Q: What does transition-state theory on optB88-vdW//r2SCAN+rVV10 give for the reaction O-H* + Mo(NMe2)4 → O-Mo(NMe2)3* + HNMe2 (Mo(NMe2)4 = tetrakis(dimethylamido)molybdenum) at a full inhibitor layer of acetic acid (bound by AcOH + OH* → C2H3O2* + H2O; 3.4 per nm²) on OH-terminated amorphous SiO₂ (4.1 OH nm⁻²) (at a gas pressure of 10 Pa, in a 1.45 nm² simulation cell) (remark: not checked against measurements; from a constrained structure, not a true saddle; one patch of a glass that a learned potential made; the slab has a lower form; with estimated vibrations)?
A: The base-10 logarithm of the per-site net rate in s⁻¹ at 150 °C, assuming no competing reactions is -6.1, the base-10 logarithm of the per-site net rate in s⁻¹ at 250 °C, assuming no competing reactions is -5.9 and the base-10 logarithm of the per-site net rate in s⁻¹ at 350 °C, assuming no competing reactions is -5.7.

Q: What does transition-state theory on rev-vdW-DF2//r2SCAN+rVV10 give for the reaction [C6H17N2Si]* + RuCpEt(CO)2 → [C6H17N2Si]Ru(C5H5)Et(CO)* + CO (RuCpEt(CO)2 = dicarbonyl(cyclopentadienyl)(ethyl)ruthenium) at a full inhibitor layer of bis(dimethylamino)dimethylsilane (bound by SiMe2(NMe2)2 → SiC6H17N2* + ½ H2; 1.9 per nm²) on bare ruthenium(0001) (at a gas pressure of 10 Pa, in a 1.57 nm² simulation cell) (remark: not checked against measurements; an unconfirmed saddle; with estimated vibrations)?
A: The base-10 logarithm of the per-site net rate in s⁻¹ at 150 °C, assuming no competing reactions is -24.5, the base-10 logarithm of the per-site net rate in s⁻¹ at 250 °C, assuming no competing reactions is -20.4 and the base-10 logarithm of the per-site net rate in s⁻¹ at 350 °C, assuming no competing reactions is -17.6.

Task: estimate the transition-state theory on r2SCAN+rVV10 result for the reaction O-H* + Ru(tmm)(CO)3 → O-Ru(CO)3(tmm·H)* (Ru(tmm)(CO)3 = tricarbonyl(trimethylenemethane)ruthenium) at a full inhibitor layer of acetic acid (bound by AcOH + OH* → C2H3O2* + H2O; 6.7 per nm²), less one molecule per cell, on OH-terminated amorphous HfO₂ (6.7 OH nm⁻²) (at a gas pressure of 10 Pa, in a 1.19 nm² simulation cell) (remark: not checked against measurements; a surface atom is drawn up, over an unknown barrier; an unconfirmed saddle; one patch of a glass that a learned potential made; the product can fall back, so it assumes a further step that takes 1 s; with estimated vibrations).
Answer: base-10 logarithm of the per-site net rate in s⁻¹ at 150 °C, assuming no competing reactions -21.5, base-10 logarithm of the per-site net rate in s⁻¹ at 250 °C, assuming no competing reactions -20.2 and base-10 logarithm of the per-site net rate in s⁻¹ at 350 °C, assuming no competing reactions -19.3

Q: What does transition-state theory on r2SCAN+rVV10 give for the reaction Ru(chd)(CO)3 → RuC9H8O3(NH2)* (in which the surface's Si-N bond parts, with what it took from the surface in brackets; Ru(chd)(CO)3 = tricarbonyl(1,3-cyclohexadiene)ruthenium) on amorphous Si3N4 with 4.3 NH2 and 4.3 NH per nm² (1.16 nm² cell, gas at 10 Pa) (remark: this method missed its lab check on sticking probabilities; its edge-sharing tetrahedra may be unusually reactive; one patch of a glass that a learned potential made; the product can fall back, so it assumes a further step that takes 1 s; the slab has a lower form; with estimated vibrations)?
A: The base-10 logarithm of the per-site net rate in s⁻¹ at 150 °C, assuming no competing reactions is -14.9, the base-10 logarithm of the per-site net rate in s⁻¹ at 250 °C, assuming no competing reactions is -12.6, the base-10 logarithm of the per-site net rate in s⁻¹ at 350 °C, assuming no competing reactions is -11.5 and the base-10 logarithm of the per-site net rate in s⁻¹ at 450 °C, assuming no competing reactions is -11.9.